Calculated properties

We ran r2SCAN meta-GGA on the (0001) facet of Y$_{2}$O$_{3}$ (yttrium(III) oxide) in No. 167 (15.2 Å film) (remark: doubtful: it includes the strain energy of another functional's geometry) and found that its surface formation energy is 1.57 J m-2. In the lab, Y2O3 (cubic, Ia-3) shows a mean surface energy of 1.66 J/m² (surface enthalpy).
When the (100) facet of AlAs$_{3}$Ga$_{2}$ in No. 44 (10.2 Å film) is calculated with DFT (PBE), the surface formation energy is 0.62 J m-2.